Calculated properties

At the transition-state theory on r2SCAN+rVV10 level, the reaction O-H* + MoO2Cl2 → O-MoO2Cl* + HCl at a full inhibitor layer of bis(dimethylamino)dimethylsilane (bound by SiMe2(NMe2)2 + H* → SiC4H12N* + C2H7N; 0.7 per nm²) on methylated amorphous SiO2 as a model for SiOCH, with 2.8 Si–CH3 nm⁻² and 1.4 OH nm⁻² (1.45 nm² surface unit cell, gas-phase pressure of 10 Pa) (remark: not checked against measurements; one patch of a glass that a learned potential made; the slab may have a lower form; with estimated vibrations) shows a decadic logarithm of the rate constant for release of the gaseous product from the surface in s⁻¹ at 400 °C of 13.0 and a log10 of the reaction probability at 400 °C of -8.8.